Calculated properties

According to r²SCAN, Cl on the Al site at the coincidence interface between IrAl(110) and O-terminated α-quartz SiO$_2$(0001) (area per solute 1.27 nm², supercell with 10:6 surface cells, rotation angle 0°, in-plane strains in SiO$_2$ of 1.4% and -0.6%) (remark: not checked against measurements; an idealized interface, with no sites tried inside the SiO2; the partner has distorted; the host has moments that may be an artifact; a lower, rearranged form isn't counted; the conductor would break within itself first; the fracture surfaces are metastable; the bare oxygen-rich face may have a lower form) has a surface segregation energy of a substitutional solute from bulk IrAl onto the IrAl fracture surface (< 0 when bound) of -7.13 eV.